Computed values

Ba2SrGa (space group P4/mmm), Rb substituting for Ba, 1 in 16 / r2SCAN+SOC / DOS near E_F (about ±0.4 eV) 0.959 states/eV per atom